[ωB97X-D3(BJ)] transition state for conversion of MoCl2F4 and HCl into MoCl3F3 and HF by homogeneous vapor-phase protonolysis, singlet path: imag. freq. (abs. value) = 525 cm⁻¹, Hirshfeld charge of the first reactant fragment = 0.01 e
[harmonic transition-state theory on rev-vdW-DF2] the reaction CH3CH2I* → CH2CH2I* + H* on Rh(111) precovered with 1.9 (Cp) per nm², 1.57 nm² cell (remark: this method missed its lab check on clean surfaces' barriers; an adsorbed state may be short-lived; only an estimate, as no saddle converged; further bonds break past the saddle): base-10 logarithm of the per-site reverse rate constant in s⁻¹ at 300 °C and unit coverages = 7.8
[LAK on r2SCAN geometries] amorphous Ga-Zn-O with Ga:Zn = 5:1, O atom (bonded to 3 Ga at 1.86 to 1.99 Å), defect-free, quenched sample 6 (remark: such values missed their lab check; a learned potential made the glass): ¹⁷O quadrupolar coupling constant C_Q = 5.79 MHz
[r2SCAN on HSE06 geometries] 4H-carborundum, B at the C position next to Be at the Si position, 4H polytype, charge -2, spin 1/2, on the hexagonal site of Si and the quasi-cubic site of C, about Cs symmetry, nucleus: Be with 3 C at 1.85 Å and 1 B at 2.12 Å, part of the defect, 2.12 Å from the atom with the most spin: isotropic hyperfine coupling constant for ⁹Be = -6.42 MHz, dipolar hyperfine coupling constant T of ⁹Be (A∥ = a_iso + 2T) = -3.34 MHz, beryllium-9 nuclear quadrupole coupling constant (NQCC) = 1.07 MHz, integrated spin magnetization in the atom's Voronoi volume = 0.161 electrons